decomposition of surface-bound SiCl₃CH₃ to surface-bound SiCl₂CH₃ and chlorine adatom on Ru(0001); optB88-vdW//rev-vdW-DF2 (remark: not checked against measurements); ΔEr (each adsorbed species calculated separately): -2.06 eV
bare Mo(110), reaction MoCl5 → MoCl4* + Cl*, 1.12 nm² cell; rev-vdW-DF2//r²SCAN+rVV10 (remark: not checked against measurements); final-state energy with products adsorbed, relative to reactants at infinite separation: -6.98 eV
decomposition of surface-bound H₂O to surface-bound OH and hydrogen adatom on Rh(211); optB88-vdW//rev-vdW-DF2 (remark: not checked against measurements); ΔEr (each adsorbed species calculated separately): -0.49 eV
amorphous SiO₂ slab with 4.1 Si-bound CH₃ groups per nm² of surface, etch step (*O)3Si(CH3) + HF(g) + HF(g) → (*O)3SiF + CH4(g) + HF(g) (HF replacing CH3, with a second HF as the proton's relay), four-coordinate Si site, Si-O = 1.61/1.64/1.66 Å and Si-C = 1.84 Å in the initial state, 1.84 Å bond dissociates, 1.45 nm² periodic cell; RPBE//r²SCAN+rVV10 (remark: not checked against measurements; may include the release of crowding strain; one patch of a glass that a learned potential made; one site of one small amorphous model); energy of the separated products relative to the separated reactants: -1.69 eV; ΔE_rxn from isolated reactants to adsorbed products (before desorption): -1.65 eV; desorption energy E_des of both gas-phase products: -0.03 eV
Si(100)-(2×1) with two H per dimer, one on each dimer atom, reaction TiBr4 → TiBr3* + Br* (opening one of the surface's Si-Si bonds), simulation cell cross-section 1.18 nm²; optB88-vdW//r²SCAN+rVV10 (remark: not checked against measurements); final-state energy with products adsorbed, relative to reactants at infinite separation: 0.27 eV
decomposition of surface-bound BH₂Br to surface-bound BHBr and hydrogen adatom on W(110); r²SCAN+rVV10//rev-vdW-DF2 (remark: not checked against measurements); ΔEr (each adsorbed species calculated separately): -0.16 eV
*MoCl₄ + *SiH₃ → *MoCl₃ + *SiH₃Cl on Si-terminated tetragonal-phase MoSi₂(112); r²SCAN+rVV10//rev-vdW-DF2 (remark: this method puts whole depositions too far uphill); ΔEr (each adsorbed species calculated separately): -0.85 eV
clean TiN(100) surface, reaction Mo(PhEt)2 → C16H19Mo* + H* (by C-H scission, on the surface's metal atoms; Mo(PhEt)2 = bis(ethylbenzene)molybdenum) at a full inhibitor layer of acetylacetone (enol) (bound by Hacac → C5H7O2* + ½ H2; 3.4 per nm²), less one molecule per cell,, simulation cell cross-section 1.78 nm²; r²SCAN+rVV10 (remark: not checked against measurements; a product has no bond to the surface, and might desorb; its electronic state is in doubt); final-state energy with products adsorbed, relative to reactants at infinite separation: 0.78 eV